DFT results

cobalt digermanide, (100) film, around 7 Å in thickness by LDA -> work function φ 4.8 eV